TaPtSe3Te (Cm) was studied in r2SCAN+D3(BJ), where its a-axis lattice constant equals 14.01 angstrom, its unit cell dimension b equals 3.640 angstrom, its lattice parameter c equals 6.153 angstrom and its lattice angle β of the conventional cell equals 115.8 degrees.

Zr2RhPt3Si4 (P-4m2) was studied in r²SCAN, where its a-axis lattice constant equals 3.865 angstrom and its lattice parameter c equals 10.65 angstrom.

Substitutional yttrium on the neptunium site in neptunium mononitride (Fm-3m) (1 in 16) was studied in PBEsol, where its a-axis lattice constant equals 4.798 angstrom, its avg. dopant–NN distance (6 neighbors) equals 2.418 angstrom and its per-atom volume change ΔV/V0 equals 0.296 %.

Within r²SCAN, NbWCr2 (P4/mmm) is found to have an a-axis lattice constant of 4.309 angstrom and a lattice parameter c of 3.044 angstrom.